Simulation summary

Compound	Space group	System	Method	Remark	Result
C15 Al<sub>2</sub>Sc	Fd-3m, No. 227	structure optimized with r2SCAN	PBEsol + Boltzmann transport with a constant mean free path	the same calculation in r2SCAN missed its lab check	ordinary weak-field Hall coefficient at 295 K (negative if electron-like) 2.93 ×10⁻¹⁰ m³/C
amorphous organosilicate dielectric (SiCOH) averaging 0.67 methyl groups per silicon atom (simulated as Si<sub>27</sub>C<sub>18</sub>O<sub>45</sub>H<sub>54</sub>)	-	one NO molecule, at the minimum-energy site of one simulation cell, centre 2.71 Å from the closest atom of the guest-free glass, closest contact O···H = 2.61 Å	r2SCAN on r2SCAN+rVV10 geometries	not checked against measurements; the glass is a bond-switching model; the search can miss sites where the gas takes an electron or reacts	solution energy (from the free gas, negative if bound) -0.09 eV
amorphous SiO<sub>2</sub> with 4.1 OH/nm²	-	reaction O-H* + HfI4 → O-HfI3* + HI at a full inhibitor layer of acetic acid (bound by AcOH + OH* → C2H3O2* + H2O; 3.4 per nm²), 1.45 nm² periodic slab model	ωB97M-V//r2SCAN+rVV10	not checked against measurements; a higher saddle may lie on the way; an unconfirmed saddle; one patch of a glass that a learned potential made; the slab has a lower form	transition-state energy (relative to the separated reactants) -1.00 eV; activation barrier (from the adsorbed state) 0.71 eV; shift of the transition-state energy by the inhibitor (inhibited less uninhibited surface, each at its best site) -0.18 eV
monoclinic hafnium oxide	-	In<sub>Hf</sub>-Vac<sub>O</sub> associate, charge +2, spin 1/2, on the O site with 3 Hf at a mean 2.08 Å, about C1 symmetry, nucleus: In with 6 O at 2.09 to 2.22 Å, part of the defect, 2.2 Å from the atom with the most spin	HSE06	the sign means little, as η is near 1	quadrupole coupling eQVzz/h of ¹¹⁵In -212 MHz; field-gradient asymmetry η 0.90
NiAl	Pm-3m	Fe migration by the vacancy mechanism, on Al's site, paired with a vacancy of Al	optB86b-vdW on r2SCAN geometries	the same calculation in r2SCAN missed its lab check	activation energy of diffusion at a fixed vacancy concentration 2.18 eV
amorphous Ta<sub>2</sub>O<sub>5</sub> with 4.7 OH/nm²	-	reaction MoCl5 → MoCl4* + Cl* at a full inhibitor layer of acetylacetone (enol) (bound by Hacac + OH* → C5H7O2* + H2O; 3.1 per nm²), in-plane cell area 1.27 nm², pressure of the gas 10 Pa	transition-state theory on r2SCAN+rVV10	not checked against measurements; a product has no bond to the surface, and might desorb; a surface atom is drawn up, over an unknown barrier; from a constrained structure, not a true saddle; one patch of a glass that a learned potential made; other bonds change too; the product can fall back, so it assumes a further step that takes 1 s; the slab has a lower form; with estimated vibrations	log10 of the net rate per site in s⁻¹, ignoring competing reactions (250 °C) 3.8; log10 of the net rate per site in s⁻¹, ignoring competing reactions (400 °C) 3.1; log10 of the net rate per site in s⁻¹, ignoring competing reactions (550 °C) 1.4
the reaction SiH3OC(CH3)(CHC(CH3)(O))* → acac* + SiH3* on Co(0001)	-	acac: acetylacetonate	harmonic transition-state theory on rev-vdW-DF2	this method missed its lab check on barriers; the path may rise further; it probably has a faster way to split; only an estimate, as no saddle converged; further bonds break past the saddle	log10 of the backward rate constant in s⁻¹ (300 °C, per site at unit coverages) -3.9; log10 of the reaction probability per collision from the gas (300 °C) 0.0
DEZn adsorbed on clean Mo(110)	-	associative (non-dissociative) adsorption at 0.89 nm⁻²	rev-vdW-DF2	at best metastable, as a reacted form is lower in r2SCAN+rVV10	shortest bond from adsorbate Zn to surface Mo 2.61 Å
freestanding (001)-oriented tetragonal ZrO<sub>2</sub> (P42/nmc) thin film with a thickness of 6 cation layers	-	2 adsorbed HF per face per 26 Å² surface unit cell, indices based on a 3.6 × 3.6 × 5.2 Å unit cell	PBEsol on r2SCAN+rVV10 geometries	not checked against measurements	energy of the crystal that it was cut from relative to the bulk monoclinic (P21/c) phase 78.7 meV per cation
amorphous oxide with a metal composition of In:Ga:Zn = 10:1:1	-	In atom (bonded to 5 O and 1 H; to 6 O without the defect; 2.31 Å from the defect) at an O vacancy holding one H (charge +1; as H on metal; the missing O was bonded to 4 In; nearest metals In at 2.2 Å, In at 2.2 Å, In at 2.3 Å, In at 2.3 Å and In at 3.4 Å)	r2SCAN	such values missed their lab check, which had only other elements; a learned potential made the glass	quadrupole coupling C_Q of ¹¹⁵In 149 MHz; field-gradient asymmetry η 0.54
amorphous oxide with a metal composition of In:Ga:Zn = 2:1:1	-	Zn atom (bonded to 5 O; to 4 O without the defect; 2.35 Å from the defect) at interstitial H (charge +1; as a hydroxyl; nearest metals Zn at 2.3 Å, Ga at 2.4 Å, Zn at 2.9 Å, Zn at 3.0 Å and In at 3.0 Å)	r2SCAN	not checked against measurements; a learned potential made the glass; the structure isn't a minimum in HSE06; without the cell's charged background, about 0.2 eV higher per unit of positive charge; with the core hole its sign may differ	initial-state Zn 1s binding-energy shift (relative to its element's mean in the defect-free film) 0.32 eV; initial-state Zn 1s binding-energy shift (relative to the same atom without the defect) 0.15 eV
orthorhombic CaLiSi<sub>2</sub>	Pnma, No. 62	r²SCAN meta-GGA geometry, axes labelled c, a, b from longest to shortest	PBEsol + Boltzmann transport with a constant relaxation time	the same calculation in r2SCAN missed its lab check on Hall coefficients for a constant mean free path; so anisotropic that a polycrystal's value can lie far from the mean	ordinary weak-field Hall coefficient at 295 K (negative if electron-like) (field along a) 5.36 ×10⁻¹⁰ m³/C; ordinary weak-field Hall coefficient at 295 K (negative if electron-like) (field along b) 17.5 ×10⁻¹⁰ m³/C; ordinary weak-field Hall coefficient at 295 K (negative if electron-like) (field along c) 4.29 ×10⁻¹⁰ m³/C; ordinary weak-field Hall coefficient at 295 K (negative if electron-like) (averaged over directions) 9.04 ×10⁻¹⁰ m³/C
nitrided SiO2 on Si0.75Ge0.25(110) strained to Si	-	Ge atom (bonded to 4 Si at 2.38 to 2.40 Å; 8.6 Å into the Si0.75Ge0.25 from the interface) in a stack	HSE06 ΔSCF	atoms' shifts narrowly missed their lab check; one small model of the interface	core-level Ge 2p binding-energy shift (relative to the mean line inside the Si0.75Ge0.25) 0.00 eV
bare Ru(0001) surface	-	reaction Ru(EtCp)(dmpd) → C14H19Ru* + H* (by C-H scission; Ru(EtCp)(dmpd) = (2,4-dimethylpentadienyl)(ethylcyclopentadienyl)ruthenium) at a full inhibitor layer of butanal (bound by butanal → C4H7O* + ½ H2; 3.8 per nm²), less one molecule per cell,, 1.57 nm² periodic slab model	r2SCAN+rVV10	-	reacting C-H distance at the transition state 1.61 Å; reacting H-Ru distance at the transition state 1.67 Å; reacting C-Ru distance at the transition state 2.33 Å
HfBr4 adsorbed on bare Cu2O(111)	-	coverage 0.81 per nm², intact	r2SCAN+rVV10	partly dissociated, with a bond stretched by over 18%; the gap nearly closes, so it's sensitive to the cell and method; the surface is metastable, as it has a lower form; a bond of the surface opens	shortest bond from adsorbate Br to surface Cu 2.26 Å; shortest bond from adsorbate Hf to surface O 1.87 Å; largest change in Br-Hf bond length on adsorption 0.607 Å
thermal ALD of WSi<sub>2</sub> on Si-terminated tetragonal WSi<sub>2</sub>(112) using W(C<sub>6</sub>H<sub>6</sub>)<sub>2</sub> and then Si<sub>3</sub>H<sub>8</sub>	-	doses: 10 Pa for 2 s then 100 Pa for 10 s, with 5 s purges	a mean-field microkinetic model on r2SCAN+rVV10//rev-vdW-DF2 (worse than guessing on published processes)	this model missed its lab check; the model has no sink for the precursor's carbon, so any that stays limits growth; saturation is unsure, as dense layers rebuild the surface; no growth of WSi2, with solid SiC favoured; that may be false, as this functional puts deposition too far uphill; not yet steady; the lack of growth may be false, as a ligand can't leave in the model	net Si growth per cycle (200 °C) 0.00 atoms/nm²; net W growth per cycle (200 °C) 0.00 atoms/nm²